{"formula": "Fr2NaScAt6", "sg": "Fm-3m", "xc": "r2SCAN+rVV10", "shortest Sc–At distance [Å]": 2.97, "shortest Na–At distance [Å]": 3.16, "shortest Fr–At distance [Å]": 4.33}
{"formula": "Sr2GeTeSe5", "sg": "Cmc21, no. 36", "xc": "r2SCAN+rVV10", "shortest Ge–Se distance [Å]": 2.40, "shortest Te–Se distance [Å]": 2.58, "shortest Sr–Se distance [Å]": 3.18}
{"formula": "Ti2VCuN", "sg": "P4/mmm, no. 123", "xc": "r2SCAN meta-GGA", "shortest V–N distance [Å]": 1.95, "shortest Ti–N distance [Å]": 2.04, "shortest Ti–Cu distance [Å]": 2.82}
{"formula": "K3Nb2AsSe11", "sg": "Cc, no. 9", "xc": "r2SCAN+rVV10", "shortest Nb–Se distance [Å]": 2.35, "Se–Se nearest-neighbor distance [Å]": 2.35, "shortest As–Se distance [Å]": 2.39, "shortest K–Se distance [Å]": 3.27}
{"formula": "LiAc2NpS5", "sg": "Cmc21", "xc": "r2SCAN meta-GGA", "shortest Li–S distance [Å]": 2.38, "shortest Np–S distance [Å]": 2.70, "shortest Ac–S distance [Å]": 3.00}
{"formula": "LaMnNiC2", "sg": "I-4m2, no. 119", "xc": "r2SCAN meta-GGA", "shortest Mn–C distance [Å]": 1.95, "shortest Ni–C distance [Å]": 1.95, "shortest La–C distance [Å]": 2.96}
{"formula": "MgZr2Cu6", "sg": "P6/mmm, no. 191", "xc": "r2SCAN meta-GGA", "Cu–Cu nearest-neighbor distance [Å]": 2.44, "shortest Mg–Cu distance [Å]": 2.82, "Zr–Zr nearest-neighbor distance [Å]": 2.82}
{"formula": "Hf3TiN", "sg": "Pm-3m, no. 221", "xc": "r2SCAN meta-GGA", "shortest Hf–N distance [Å]": 2.22, "shortest Hf–Ti distance [Å]": 3.14}
{"formula": "K2PuCl5", "sg": "Pnma, no. 62", "xc": "r2SCAN+U", "shortest Pu–Cl distance [Å]": 2.75, "shortest K–Cl distance [Å]": 3.16}
{"formula": "InTaSe4", "sg": "C2/m, no. 12", "xc": "r2SCAN+rVV10", "shortest Ta–Se distance [Å]": 2.59, "shortest In–Se distance [Å]": 2.67}
{"formula": "RbCoOs2O8", "sg": "C2/m", "xc": "r2SCAN+U", "shortest Os–O distance [Å]": 1.74, "shortest Co–O distance [Å]": 2.01, "shortest Rb–O distance [Å]": 2.91}
{"formula": "La5PtTe4", "sg": "I4/mmm, no. 139", "xc": "r2SCAN+rVV10", "shortest La–Pt distance [Å]": 2.79, "shortest La–Te distance [Å]": 3.23}
{"formula": "Sr3IrN3", "sg": "P63/m, no. 176", "xc": "r2SCAN meta-GGA", "shortest Ir–N distance [Å]": 1.89, "shortest Sr–N distance [Å]": 2.65}
{"formula": "BaYbCu2P2", "sg": "P-3m1, no. 164", "xc": "r2SCAN meta-GGA", "shortest Cu–P distance [Å]": 2.34, "shortest Yb–P distance [Å]": 2.98, "shortest Ba–Cu distance [Å]": 3.35}
{"formula": "Cs2K3NpS6", "sg": "C2/m", "xc": "r2SCAN+rVV10", "shortest Np–S distance [Å]": 2.47, "shortest K–S distance [Å]": 3.07, "shortest Cs–S distance [Å]": 3.38}
{"formula": "C28H36O2S4Si2", "sg": "P-1, no. 2", "xc": "r2SCAN+rVV10", "shortest H–C distance [Å]": 1.08, "shortest C–O distance [Å]": 1.21, "C–C nearest-neighbor distance [Å]": 1.38, "shortest C–S distance [Å]": 1.72, "shortest Si–C distance [Å]": 1.87}